crystal  case  theory  remark  result
fluorinated α-Al2O3(1-102), with 8.2 terminal F and 8.2 bridging F per nm²  etch step *AlF + *O + HF(g) + HF(g) → *AlF-F + *O-H + HF(g), where F is shared with Al (HF splitting its H-F bond over AlF and O, with a second HF as the proton's relay), at a site with one Al that starts bonded to O at 1.83, O at 1.85, O at 1.88, O at 1.94, O at 2.00 and F at 1.93 Å, 1.22 nm² cell  r²SCAN+rVV10  the saddle covers only a later part of the step; the surface is metastable, as it has a lower form; charges from the smooth valence density  Bader charge of the reacting Al atom at the transition state 2.51 e; Bader charge of the reacting O atom at the transition state -1.54 e
AlSb (110) surface, otherwise clean  reaction H* + H* → H2(g) (recombinative desorption) at two top atoms that face each other across a trough (Al-H and Sb-H), 1.61 nm² slab cell  r²SCAN+rVV10  -  Bader charge of the reacting Al atom at the transition state 1.84 e; Bader charge of the reacting Sb atom at the transition state -1.24 e
bare Co(0001) surface  reaction AlMe3 → AlMe2* + Me* (dissociative adsorption), 0.84 nm² slab cell  r²SCAN+rVV10  other bonds change too  Bader charge of the reacting Al atom at the transition state 2.16 e; Bader charge of the reacting C atom at the transition state -0.62 e
(0001) surface of β-Si₃N₄ covered with NH₂ (6.0 nm⁻²) and NH (6.0 nm⁻²)  reaction N-H* + N-AlMe(OiPr)* → (N)2Al(OiPr)* + CH4 (later ligand exchange; following N-H* + AlMe2(OiPr) → N-AlMe(OiPr)* + CH4; the grafted Al is bonded to one N and two NH2 of the surface), periodic cell with a 1.50 nm² cross section  r²SCAN+rVV10  other bonds change too; charges from the smooth valence density  Bader charge on the reacting Al atom in the transition state 2.42 e; Bader charge on the reacting C atom in the transition state -0.56 e